Simulation summary

- clean α-Al$_2$O$_3$(0001) slab, surface Al atom (bonded to 3 O, and to O of the adsorbate; 0.5 Å above the adsorbate-free surface's top heavy atom) beside reacted acetic acid (split into C2H3O2 (on Al) and H (on O)), 0.73 nm⁻² coverage: r²SCAN on r²SCAN+rVV10 geometries (remark: other products may be lower) Bader charge of Al (ground state) 2.49 e, Bader charge of Al (with the core hole, counting its charge) 2.99 e